Simulation summary

compound & theory & remark & result \\
\hline
glassy Si₀.₇₅Sr₀.₂₅OxNy (N/(N+O) = 0.67) & r2SCAN meta-GGA & a learned potential made the glass & static dielectric constant 9.62 \\
amorphous Ta61Al33Ti6 oxide & r2SCAN with HSE06's shift & a learned potential made the glass & computed Tauc gap 4.69 eV; refractive index at 633 nm 1.996 \\